Calculated properties

compound  case  theory  remark  Fermi-level-independent charge state in the band gap of amorphous La2O3 [e]
La on Si's site near the interface of amorphous La2O3 on amorphous SiO2  0.6 Å into the amorphous SiO2 from interface 1, at a site bonded to 4 O  hybrid DFT (HSE06)  one site in one model; shallow levels aren't counted  -1